Crystal	Space group	System	Functional	Remark	Result
Ca2La3Sn3	P63/mcm	-	HISS	doubtful: the average over energy may be far from the value at the Fermi level itself, and can even change the other way	electronic density of states near the Fermi level (within about 0.4 eV) 0.387 states/eV per atom
Al4PdPt3Ca2	P-4m2, tetragonal	-	DFT (r2SCAN)	-	electronic density of states near the Fermi level (within about 0.4 eV) 0.460 states/eV per atom
Mo2C	P-31m	Hf substituting for Mo, 1 in 18	DFT (PBEsol)	-	electronic density of states near the Fermi level (within about 0.4 eV) 0.609 states/eV per atom
Ba4RhO6	I4/mmm	La substituting for Ba (6-fold site), 1 in 12	hybrid DFT (HSE06)	-	electronic density of states near the Fermi level (within about 0.4 eV) 0.229 states/eV per atom
Cu4PtLa	P-6m2, hexagonal	silver-for-platinum substitution, 1 in 6	DFT-LDA	-	electronic density of states near the Fermi level (within about 0.4 eV) 0.496 states/eV per atom
Sn2AuPd9	P4/mmm, tetragonal	neutral missing palladium atom (site 1 of 4), 24-atom cell	rev-vdW-DF2	-	electronic density of states near the Fermi level (within about 0.4 eV) 0.768 states/eV per atom
Pt2Sn2TaSe10	P-3m1, trigonal	-	rVV10	-	electronic density of states near the Fermi level (within about 0.4 eV) 0.295 states/eV per atom
Mg2VO4	Fd-3m	Ca substituting for Mg, 1 in 8	HSEsol	-	electronic density of states near the Fermi level (within about 0.4 eV) 0.000 states/eV per atom; total spin moment per cell 4 μ_B; maximum atom-resolved spin moment 0.798 μ_B
In7TaPd8	Fd-3m, cubic	far pair	DFT (PBEsol)	-	electronic density of states near the Fermi level (within about 0.4 eV) 0.507 states/eV per atom
ZrNi2Ge2	I4/mmm, tetragonal	silicon-for-germanium substitution, 1 in 10	DFT (PBEsol)	-	electronic density of states near the Fermi level (within about 0.4 eV) 0.651 states/eV per atom
TiHfSi	P31m, trigonal	-	SCAN+rVV10	-	electronic density of states near the Fermi level (within about 0.4 eV) 0.603 states/eV per atom
AlGaZnSc	Pmmm, orthorhombic	hafnium-for-scandium substitution, 1 in 8	r2SCAN+D3(BJ)-ATM+SOC	-	electronic density of states near the Fermi level (within about 0.4 eV) 0.284 states/eV per atom
MoN	P3m1, trigonal	bromine-for-nitrogen substitution, 1 in 18	DFT-LDA	-	electronic density of states near the Fermi level (within about 0.4 eV) 0.563 states/eV per atom
NbHf2C3	P-3m1, trigonal	-	DFT-LDA	-	electronic density of states near the Fermi level (within about 0.4 eV) 0.258 states/eV per atom
AlY3N	Pm-3m, cubic	-	DFT-LDA	-	electronic density of states near the Fermi level (within about 0.4 eV) 0.388 states/eV per atom
PtZrSe2Te2	P-3m1, trigonal	vanadium-for-platinum substitution, 1 in 4	DFT (PBEsol)	-	electronic density of states near the Fermi level (within about 0.4 eV) 0.395 states/eV per atom; total spin moment per cell 0.000 μ_B; maximum atom-resolved spin moment 0.000 μ_B
Ni2Sr2Sb2N	P-1, triclinic	-	DFT (r2SCAN)	-	electronic density of states near the Fermi level (within about 0.4 eV) 0.547 states/eV per atom
corundum-type Ti2O3	R-3c	C substituting for O, 1 in 24	GFN1-xTB (tight binding)	-	electronic density of states near the Fermi level (within about 0.4 eV) 1.535 states/eV per atom
GaNbTiC	P-6m2, hexagonal	silicon-for-carbon substitution, 12.5% Si	N12	-	electronic density of states near the Fermi level (within about 0.4 eV) 0.389 states/eV per atom
NaMoO2	P-1	V substituting for Mo (site 2 of 2), 1 in 8	WC	-	electronic density of states near the Fermi level (within about 0.4 eV) 0.209 states/eV per atom
Cu2NiMo	P4mm, tetragonal	zinc-for-nickel substitution, 1 in 8	DFT (r2SCAN)	-	electronic density of states near the Fermi level (within about 0.4 eV) 0.603 states/eV per atom
MoIr3	P63/mmc	Ti substituting for Ir, 1 in 18	DFT-LDA	-	electronic density of states near the Fermi level (within about 0.4 eV) 0.704 states/eV per atom
Hf2TaNbO8	Cmm2	neutral O vacancy (site 3 of 4), 24-atom cell	DFT (PBEsol)	-	electronic density of states near the Fermi level (within about 0.4 eV) 0.358 states/eV per atom
CuSnO3	Pmma	-	rev-vdW-DF2	-	electronic density of states near the Fermi level (within about 0.4 eV) 0.455 states/eV per atom; spin polarization near the Fermi level -52.12 %; maximum atom-resolved spin moment 0.581 μ_B